an extra La atom in amorphous GeO2, charge +2, mean over cells' lowest sites | DFT-r2SCAN (remark: this method missed its lab check; a learned potential made the glass; an electronic state is unsure) | distance from La to its nearest neighbor 2.09 Å
lanthanum interstitial in amorphous Al3O3N, charge state +2, averaged over the lowest-energy site in each cell | DFT-r2SCAN (remark: this method missed its lab check; a learned potential made the glass; charge or spin leaves the guest in some cells) | distance from La to its nearest neighbor 2.27 Å